{"compound": "monoclinic LuVO4", "space_group": "P21, monoclinic", "system": "constrained to the LuNbO4 lattice", "method": "PW91", "remark": "doubtful", "hole mass (harmonic mean over directions) [m_e]": 2.081}
{"compound": "GeSi5N8", "space_group": "Pm", "system": "+3% uniaxial strain along [010]", "method": "PBE", "hole mass (harmonic mean over directions) [m_e]": 1.047, "uniaxial stress, positive in tension [GPa]": 12.81}
{"compound": "Pb2ZrTiO6", "space_group": "R3m", "system": "-0.5% biaxial strain in the (0001) plane", "method": "mBJ", "hole mass (harmonic mean over directions) [m_e]": 0.744}
{"compound": "HfTiO4", "space_group": "I41md", "system": "+2.25% biaxial strain in the (001) plane", "method": "TPSS", "hole mass (harmonic mean over directions) [m_e]": 3.105, "energy relative to the unstrained cell [meV/atom]": 11.72, "mean in-plane stress, positive in tension [GPa]": 7.446}
{"compound": "orthorhombic CdZnGe4O10", "space_group": "Amm2, orthorhombic", "method": "PBEsol", "remark": "doubtful", "hole mass (harmonic mean over directions) [m_e]": 1.372}
{"compound": "Ti2Pt2GeSi", "space_group": "R3m", "system": "+1% biaxial strain in the (11-20) plane", "method": "optB88-vdW", "hole mass (harmonic mean over directions) [m_e]": 0.701}
{"compound": "cubic MgZnRh4O8", "space_group": "F-43m, cubic", "method": "PBEsol", "hole mass (harmonic mean over directions) [m_e]": 2.425}
{"compound": "monoclinic GeSi2O6", "space_group": "C2, monoclinic", "method": "r²SCAN", "remark": "doubtful", "hole mass (harmonic mean over directions) [m_e]": 3.316}
{"compound": "orthorhombic SrSc2HfO6", "space_group": "Imm2, orthorhombic", "method": "optB88-vdW", "hole mass (harmonic mean over directions) [m_e]": 1.212}
{"compound": "rhombohedral CaGaScN2", "space_group": "R3m, rhombohedral", "method": "PBEsol", "remark": "doubtful", "hole mass (harmonic mean over directions) [m_e]": 1.269}
{"compound": "nitratine (NaNO3)", "system": "uniaxial [11-20] strain of -1%", "method": "r²SCAN", "remark": "doubtful", "hole mass (harmonic mean over directions) [m_e]": 6.654}
{"compound": "rhombohedral CaZn3O4", "space_group": "R3m, rhombohedral", "system": "uniaxial [11-20] strain of -1.2%", "method": "PBEsol", "hole mass (harmonic mean over directions) [m_e]": 0.991, "energy relative to the unstrained cell [meV/atom]": 0.549, "uniaxial stress, positive in tension [GPa]": -1.049}